Simulation summary

Formula & Space group & Method & Remark & Total magnetic moment per atom [Bohr magnetons per atom] \\
\hline
orthorhombic Ag2PdO3 & Imma & DFT-r2SCAN & - & 0.00 \\
Gd3BiO3 & C2/m & DFT-r2SCAN & - & 0.00 \\
tetragonal Ti4Nb5Re & P4/m & DFT-r2SCAN & - & 0.00 \\
orthorhombic Ta16B15 & Imm2 & DFT-r2SCAN & the magnetic order is undecided & 0.02 \\
monoclinic ZnMoF5 & C2/c & r2SCAN+U & the magnetic order is undecided & 0.00 \\
tetragonal Re8CuBe5 & P4/mmm & DFT-r2SCAN & - & 0.00 \\
orthorhombic RuIn2 & Fddd & r2SCAN+rVV10 & - & 0.00 \\
orthorhombic FeSn2SbO8 & Cmmm & r2SCAN+U & - & 0.00 \\
rhombohedral GaAs3 & R3m & r2SCAN+rVV10 & - & 0.00 \\
cubic Sc2RuSi & Fm-3m & DFT-r2SCAN & - & 0.00 \\
trigonal Ni3Zn2Ga & P-3m1 & DFT-r2SCAN & - & 0.00 \\
PdH & R3m & DFT-r2SCAN & - & 0.00 \\